DFT results

compound & symmetry & theory & remark & formation energy [eV/atom] \\
\hline
KAgSe & P4/nmm & SG4 & - & -0.62 \\
Zr2WSi6 & C222 & HSE06 & doubtful: it includes the strain energy of another functional's geometry & -0.48 \\
Ti$_{4}$As$_{4}$TeSe$_{3}$ & C2 & PET-MAD-S 1.6 (machine-learned potential) & - & -0.93 \\
FeCoSn4 & I422 & PET-OMat-S (machine-learned potential) & - & -0.01 \\
TaWMo$_{2}$N$_{4}$ & Pmm2 & AM05 & doubtful: it includes the strain energy of another functional's geometry & -0.60 \\
TaRhPt & Imm2 & HSE06 & doubtful: it relaxed to a cell whose proportions differ from the given one's by over 8% & -0.78 \\
PdSnSe$_{2}$ & R-3m & r²SCAN & - & -0.32 \\
HgHf$_{2}$Ti & P4/mmm & mBEEF & - & -0.11 \\
LaAg$_{2}$Al$_{3}$ & P6/mmm & LDA & - & -0.43 \\
MgHfSiO$_{5}$ & C2/c & SevenNet-0+D3(BJ) (machine-learned potential) & - & -3.12 \\
VRh$_{2}$Pt & Ama2 & vdW-DF3-opt2 & - & -0.44 \\
HfTaTi$_{2}$N$_{2}$ & Pm & r²SCAN & - & -1.30 \\
SrCaRu$_{2}$Ge$_{2}$ & P4mm & r²SCAN & - & -0.56 \\
ZrAgAu & I4mm & HSE06 & - & -0.34 \\
Nb$_{2}$CuGe & P4/mmm & r²SCAN & - & -0.18 \\
In4GaAs4Sb & R3m & PET-MAD-S 1.6 (machine-learned potential) & - & -0.36 \\